DFT results

Compound	Symmetry	Case	Theory	Result
Ta3CrW2C3	P3m1	on the lattice of Ta3NbW2C3	DFT-r2SCAN	DOS near EF (about ±0.2 eV) 0.400 states/eV per atom; G_VRH 127.4 GPa; isotropic Young's modulus in the Voigt–Reuss–Hill (VRH) scheme 319.9 GPa; second-order elastic constant C11 428.3 GPa; second-order elastic constant C12 124.5 GPa; second-order elastic constant C13 117.9 GPa
ZrAl3-type Pd3In	I4/mmm	-	TM	DOS near EF (about ±0.2 eV) 0.463 states/eV per atom
ZrTe2	P63mc	+3.6% uniaxial strain along [11-20], other dimensions held	OFR2	DOS near EF (about ±0.2 eV) 0.247 states/eV per atom
B2 RuV	Pm-3m, #221	-	DFT-r2SCAN	DOS near EF (about ±0.2 eV) 1.535 states/eV per atom; avg. Fermi velocity vF 3.146 10⁵ m/s; G_VRH 86.88 GPa; isotropic Young's modulus in the Voigt–Reuss–Hill (VRH) scheme 235.6 GPa; second-order elastic constant C11 361.3 GPa; second-order elastic constant C12 228.2 GPa